With rev-vdW-DF2, we obtain for Cu(hfac)2 adsorbed on Al-terminated θ-CuAl2(001) precovered with 0.5 hfac per nm² (1.83 nm² cell, hfac: hexafluoroacetylacetonate) (remark: an adsorbed state may be short-lived; it may split as it lands) a shortest bond from adsorbate Cu to surface Cu of 2.41 Å, a shortest bond from adsorbate Cu to surface Al of 2.53 Å, a shortest bond from adsorbate O to surface Al of 1.77 Å, a shortest bond from adsorbate C to surface Al of 2.10 Å, a shortest bond from adsorbate F to surface Al of 2.22 Å and a longest Cu-O bond length within the adsorbate of 2.22 Å.
With r2SCAN+rVV10, we obtain for (N,N'-diisopropylacetamidinato)copper dimer adsorbed on bare Cu(111) (coverage 0.67 per nm², intact) a shortest bond from adsorbate Cu to surface Cu of 2.53 Å, a shortest bond from adsorbate N to surface Cu of 2.30 Å, a largest change in Cu-N bond length on adsorption of 0.092 Å, a largest change in C-N bond length on adsorption of 0.040 Å and a largest change in C-C bond length on adsorption of -0.014 Å.